DFT results

HSE06 gives Sb on Zn's site in wurtzite ZnO (P63mc) (remark: a charge may not be stable) an emission bandwidth at 300 K for electron capture by a center of charge +3 of 0.51 eV. r²SCAN+rVV10 gives the reaction HfCl4 → HfCl3* + Cl* at a full inhibitor layer of 3-hexyne (bound by hexyne → C6H9* + H*; 2.6 per nm²) on bare C54 TiSi$_{2}$(001) surface (1.57 nm² surface unit cell) (remark: an unconfirmed saddle; other bonds change too; the slab has a lower form) a Hf–Cl distance between the reacting atoms in the transition state of 3.29 angstrom, a Hf–Ti distance between the reacting atoms in the transition state of 3.42 angstrom and a Cl–Ti distance between the reacting atoms in the transition state of 2.48 angstrom.